Calculated properties

r2SCAN predicts that P at the Si position (P_Si) in Sc₂SiTe (R-3m) (1 in 7) has a D(E) averaged from about 0.4 eV below to about 0.4 eV above EF of 0.203 states/eV per atom.

PET-OMAD-S (machine-learned potential) predicts that the (100) surface of MgRh₂Ta (I4/mmm) (8.4 Å film) has a surface energy γ of 1.85 J/m^2.

SOGGA11 gives O substituting for F (site 1 of 3) in CaCuF5 (C2/c) (5% O) (remark: not the ground state; doubtful: the moment doesn't fit the electron count, so bands are partly filled on this k-mesh) a calculated energy of the lowest unoccupied state relative to the highest occupied state of 0.000 eV.

HSE06 gives Ga₂LaLuO₆ (R32) (remark: doubtful: the cell and its end members may not have kept one structure) a mixing enthalpy with respect to R-3c LaGaO₃ and R-3c LuGaO₃ of 17.12 meV/atom.